First-principles data

1. α-cristobalite SiO2 cut along the (101) plane and hydroxylated to 4.9 Q³ Si–OH groups per nm², etch step (*O)TiF3 + HF(g) + H2O(g) → *OH + H2O(g) + TiF4(g) (HF breaking the last Ti-O back bond, with H2O as the proton's relay; once the site has reacted with 2 HF; Ti in place of the reacting Si atom; the site also has a dative bond to *OH), computational cell spanning 1.63 nm² in the surface plane: r2SCAN+rVV10 zero-point correction to the co-adsorption energy of both molecules before reaction 0.20 eV, zero-point correction to the reaction energy (from the separated reactants to the separated products) 0.05 eV